Formula & Space group & Method & Inverse screening length [Å⁻¹] \\
\hline
MgAl$_2$SnP$_4$ & I$\bar{4}$ & a fit to the RPA's screening (on r2SCAN's bands) & 1.19 \\